Calculated properties

Calculations on hexagonal Ni3N with PBEsol yield a mean density of states in a window of roughly ±0.2 eV centred on EF of 0.599 states/eV per atom.
Calculations on WMoCo6 (P-6m2) with LDA yield a mean density of states in a window of roughly ±0.2 eV centred on EF of 0.982 states/eV per atom, a DOS spin polarization near EF of -0.19 % and a largest atomic spin magnetic moment of 0.163 Bohr magnetons.
Experimentally, unstrained Ni (fcc, Fm-3m) has an ordered moment of 0.6 μB (for Ni, 0 K, neutron diffraction). With RPBE, we obtain for Ni (Fm-3m) (-2.25% uniaxial strain along [110]) a mean density of states in a window of roughly ±0.2 eV centred on EF of 1.715 states/eV per atom, a ⟨vF⟩ of 2.748 10⁵ m/s, a DOS spin polarization near EF of -79.97 %, a largest atomic spin magnetic moment of 0.675 Bohr magnetons, a strain energy of 4.838 meV per atom and an applied uniaxial stress (σ > 0 for tension) of -6.279 GPa.
Calculations on MoPtNiAl3 (Amm2) (+2.4% uniaxial strain along [100]) with LDA yield a mean density of states in a window of roughly ±0.2 eV centred on EF of 0.604 states/eV per atom.
With vdW-DF-C09, we obtain for murashkoite (FeP) (+3% biaxial strain in the (010) plane, other dimensions held) (remark: doubtful) a mean density of states in a window of roughly ±0.2 eV centred on EF of 0.209 states/eV per atom.
With r2SCAN, we obtain for InBeAs (P63/mmc) a mean density of states in a window of roughly ±0.2 eV centred on EF of 0.217 states/eV per atom.
With PBE, we obtain for NbRu2Mo (P4mm) a mean density of states in a window of roughly ±0.2 eV centred on EF of 1.165 states/eV per atom and a ⟨vF⟩ of 2.775 10⁵ m/s.
Calculations on Sr2PbSnO6 (P4/mmm) with PBEsol (remark: doubtful) yield a mean density of states in a window of roughly ±0.2 eV centred on EF of 0.027 states/eV per atom.
Calculations on Hf2CoCuSn2 (P3m1) with WC (remark: doubtful) yield a mean density of states in a window of roughly ±0.2 eV centred on EF of 0.153 states/eV per atom.
With PBEsol, we obtain for CdCoO2 (R-3m) (+3.6% biaxial strain in the (0001) plane, other dimensions held) (remark: doubtful: the average over energy may be far from the value at the Fermi level itself, and can even change the other way) a mean density of states in a window of roughly ±0.2 eV centred on EF of 1.113 states/eV per atom.
Calculations on γ-TiAl (P4/mmm) with LDA yield a mean density of states in a window of roughly ±0.2 eV centred on EF of 0.899 states/eV per atom, a ⟨vF⟩ of 3.735 10⁵ m/s and a ΔE relative to P-6m2 of -169.9 meV per atom.
Calculations on rock-salt TiN (Fm-3m) (+1.5% uniaxial strain along [110], other dimensions held) with PBEsol yield a mean density of states in a window of roughly ±0.2 eV centred on EF of 0.412 states/eV per atom, a ⟨vF⟩ of 7.169 10⁵ m/s, a strain energy of 3.503 meV per atom and an applied uniaxial stress (σ > 0 for tension) of 8.086 GPa.